Simulation summary

| Compound | Symmetry | Theory | Conduction-band effective mass [m_e] |
|---|---|---|---|
| GeSe3Sr2 | P-3m1, no. 164 | DFT-PBEsol | 0.24 |